| crystal | case | functional | remark | average high-frequency dielectric constant ε∞ |
|---|---|---|---|---|
| tetragonal (P42/nmc) ZrO2 with La on 6.25% of the cation sites and compensating vacancies on 1.56% of the O sites | clamped to the polar phase's (001) plane at -2% biaxial strain, in its own lowest orientation, one quasi-random Zr30La2O63 cell | LDA | not checked against measurements | 5.53 |
| P42/nmc-phase Hf0.5Zr0.5O2 with 3.12% Mg cation substitution, charge-compensated by vacancies on 1.56% of O sites, plus uncompensated vacancies on another 3.12% of O sites | no applied stress, one SQS realization with cell contents Zr16Hf15MgO61 | LDA | not checked against measurements; the tetragonal cell is distorted, and is tetragonal only on average; the cell is held, and may deform if free | 6.05 |
| P21/c ZrO2 with 9.38% of the cations replaced by Ge | no applied stress, one SQS realization with cell contents Zr29Ge3O64 | LDA | not checked against measurements | 5.22 |
| polar orthorhombic (Pca21) Hf0.25Zr0.75O2 with Ge on 3.12% of the cation sites | stress-free, one quasi-random Zr24Hf7GeO64 cell | HSE06 | not checked against measurements | 4.60 |
| monoclinic P21/c ZrO2 co-doped with Sr (3.12%) and W (3.12%) on the cation sublattice | no applied stress, one SQS realization with cell contents Zr30SrWO64 | r²SCAN+rVV10 | not checked against measurements | 4.94 |
| HfO2 (polar orthorhombic, No. 29) doped with La and Mo on 6.25% and 3.12% of the cation sites respectively | no applied stress, one SQS realization with cell contents Hf29La2MoO64 | PBEsol | not checked against measurements | 5.28 |
| Al-doped tetragonal (P42/nmc) Hf0.5Zr0.5O2 with Al on 6.25% of cation sites and compensating vacancies on 1.56% of O sites | epitaxially strained to the (111) plane of the polar phase at 0% biaxial strain, in its own lowest-energy orientation, single Hf15Zr15Al2O63 SQS | PBEsol | not checked against measurements; the tetragonal cell is distorted, and is tetragonal only on average | 5.21 |
| monoclinic (P21/c) Hf0.5Zr0.5O2 with Sr on 6.25% of the cation sites and compensating vacancies on 3.12% of the O sites | stress-free, one quasi-random Hf15Zr15Sr2O62 cell | r²SCAN+rVV10 | not checked against measurements | 4.63 |